DFT results

vdW-DF3-opt2 predicts that Y5PtAu4 in P4/mmm (remark: doubtful: it includes the strain energy of another functional's geometry) has a formation energy from the elements of -0.97 eV per atom.
GGA-PBEsol gives tetragonal As2 K2 O1 Sc2 in I4/mmm a mean density of states in a window of roughly ±0.4 eV centred on E_F of 0.203 states/eV per atom.
r2SCANh predicts that a Ge-for-Bi substitution (GeBi) in monoclinic LaBiO₄ (lanthanum bismuth oxide) in P2₁/c (1 in 4) (remark: doubtful) has a calculated widest DOS gap near the Fermi level E_F of 1.961 eV.
GAM gives a neutral Si vacancy defect (VSi) (next to 3 Hf, 1 Si and 5 Ta) in monoclinic Hf₂Ta₃Si₄ (hafnium tantalum silicide) in P2₁/c (36-atom cell) a mean density of states in a window of roughly ±0.4 eV centred on E_F of 0.306 states/eV per atom.
BEEF-vdW gives hexagonal CmCl₃ in P6₃/m a highest spin magnetic moment among all atomic sites of 6.690 Bohr magnetons.
HSE gives the (110) face of cubic CoNiAs (cobalt nickel arsenide) in F4̄3m (7.6 Å film) a work function of 4.79 eV.
r²SCAN gives a neutral In vacancy defect (VIn) (next to 4 P) in tetragonal ordered InP₀.₇₅As₀.₂₅ in P4̄m2 (32-atom cell) (remark: doubtful) a cell spin magnetic moment of 0.917 Bohr magnetons.
HSE gives hexagonal C1 Li1 Na1 O3 in P6̄2m an a-axis lattice constant of 8.297 Å and a cell length c of 3.373 Å.
DFT-LDA gives a Cd-for-Cu substitution (CdCu) in monoclinic LaCuS₂ (lanthanum copper sulfide) in P2₁/c (12.5% Cd) a calculated widest DOS gap near the Fermi level E_F of 0.519 eV and a calculated highest occupied to lowest unoccupied eigenvalue gap of 0.000 eV.
r²SCAN predicts that a Zr-for-W substitution (ZrW) in trigonal Nb₅WC₃ (niobium tungsten carbide) in P3m1 (1 in 4) has a mean density of states in a window of roughly ±0.4 eV centred on E_F of 0.406 states/eV per atom.
HSE predicts that orthorhombic Mg-Pt-Pd compound Mg₂PtPd₃ in Cmmm has a mean density of states in a window of roughly ±0.2 eV centred on E_F of 0.293 states/eV per atom.
B3LYP predicts that rhombohedral MgSc₂MoO₆ (magnesium scandium molybdenum oxide) in R3 has a calculated widest DOS gap near the Fermi level E_F of 2.346 eV and a highest spin magnetic moment among all atomic sites of 1.251 Bohr magnetons.
B1WC predicts that a neutral Sb-on-As antisite (site 2 of 3) in In8PAs3Sb4 in R3m (48-atom cell) (remark: doubtful: the k-mesh, or the interpolation on it, may be too coarse) has a calculated widest DOS gap near the Fermi level E_F of 0.355 eV and a calculated highest occupied to lowest unoccupied eigenvalue gap of 0.355 eV.
DFT-LDA gives tetragonal Y-In compound YIn₆ in P4/nbm a mean density of states in a window of roughly ±0.4 eV centred on E_F of 0.295 states/eV per atom.
HISS predicts that the (110) face of monoclinic V-Mo compound V₉Mo₂ in C2/m (11.9 Å film) has a calculated band gap of 0.00 eV.
HSE06+D3(BJ) gives neutral S on the Pt site (SPt) (site 2 of 3) in trigonal Pt3 S4 Se4 Sn1 in P3m1 (48-atom cell) a calculated widest DOS gap near the Fermi level E_F of 0.504 eV and a calculated highest occupied to lowest unoccupied eigenvalue gap of 0.504 eV.